O interstitial defect in amorphous InGaZnO<sub>4</sub>, at a site where it rests at charge 0 as a peroxide ion, with O bonded to Ga at 1.94 Å, Ga at 2.32 Å, and O bonded to Ga at 1.89 Å, Zn at 2.27 Å, Zn at 2.36 Å
functional: hybrid DFT (HSE06)
remark: a learned potential made the glass; not checked against measurements, and a related check on crystals missed; a single hole may be bound too weakly; one site in one model
effective correlation energy U: -1.12 eV

Si vacancy near the interface of SiO2 on 4H-SiC(11-20), 4H-SiC side of interface 2, depth 6.8 Å, site with 4 C neighbors
functional: TASK
remark: one site in one model; the same calculation in HSE06 missed its lab check
Hubbard U of the defect level, U_eff, with q = -2 as the middle charge state: 0.41 eV
Hubbard U of the defect level, U_eff, with q = -3 as the middle charge state: 0.50 eV